DFT results

At the DFT-LDA level, ZrO2 in space group Pca2₁ (No. 29) ((001)-oriented film, -1% biaxial strain) (remark: not checked against measurements) shows a calculated band gap of 3.9 eV.
According to r²SCAN, Pca2₁ ZrO2:N (3.12% anion-site substitution, 1.56% of O sites vacant for charge compensation) (Zr32O61N2 supercell, 0% biaxial strain in the (111) film plane) (remark: not checked against measurements) has a calculated band gap (counting any defect levels) of 3.7 eV.
At the HSE06 on r2SCAN+rVV10 geometries level, perovskite BaSnO3 ((111) film at 0% biaxial strain, space group Pm-3m) (remark: not checked against measurements) shows a calculated band gap of 2.6 eV.
According to HSE06 on r2SCAN+rVV10 geometries, polar o-Hf0.5Zr0.5O2 with 25% of the cations replaced by Ti (stress-free cell, one SQS of composition Hf12Zr12Ti8O64, uniform +P to -P reversal, polar ↔ spacer layers) has a calculated band gap (at the transition state) of 4.7 eV.
According to DFT-LDA, HfO2:Mg (3.12 cat%) in the monoclinic P21/c phase with compensating V_O on 1.56% of sites (on a (001) polar-phase template at +2% epitaxial strain, in its own energetically favored orientation, one Hf31MgO63 quasirandom configuration) (remark: not checked against measurements) has a calculated band gap (counting any defect levels) of 3.9 eV.
At the DD-PBE0 on r2SCAN+rVV10 geometries level, anatase TiO2 co-doped with 1 Ga on Ti and 1 Cl on O sites per 8 formula units (space group P1, fully optimized lattice, most stable atomic arrangement found) (remark: not checked against measurements) shows a calculated band gap of 4.1 eV.
At the DFT-LDA level, the non-polar Pbcn phase of HfO2 with 12.5% of the cations replaced by Ga and 12.5% by Nb (zero external stress, random alloy modelled by one Hf24Ga4Nb4O64 SQS) (remark: not checked against measurements) shows a calculated band gap (counting any defect levels) of 3.3 eV.
At the DD-PBE0 on r2SCAN+rVV10 geometries level, RP-phase Ca3Zr2O7 ((001) film at -2% biaxial strain, space group Cmc21) (remark: not checked against measurements) shows a calculated band gap of 6.3 eV.
At the DD-PBE0 on r2SCAN+rVV10 geometries level, a perovskite (SrHfO3)_8 cell with 1 O missing and Ca occupying 1 of the Hf positions (space group P1, fully optimized lattice, most stable atomic arrangement found) (remark: not checked against measurements) shows a calculated band gap of 4.7 eV.
According to HSE06 on r2SCAN+rVV10 geometries, polar orthorhombic (Pca21) ZrO2 with Sm on 6.25% of the cation sites and compensating vacancies on 1.56% of the O sites (zero external stress, single Zr30Sm2O63 SQS cell, concerted ferroelectric switching via tetragonal geometry) (remark: 4f levels left out) has a calculated band gap (at the transition state) of 5.0 eV.
At the HSE level, gadolinium and tantalum co-doped HfO2, monoclinic P21/c polymorph, 6.25% and 6.25% of cation sites respectively (zero external stress, random alloy modelled by one Hf28Gd2Ta2O64 SQS) (remark: not checked against measurements; 4f levels left out) shows a calculated band gap (counting any defect levels) of 5.2 eV.
At the HSE level, wurtzite ZnO co-doped with Na (8.33% of cation sites) and Al (8.33% of cation sites) (zero external stress, random alloy modelled by one Zn40Na4Al4O48 SQS) (remark: this method missed its lab check) shows a calculated band gap (counting any defect levels) of 2.5 eV.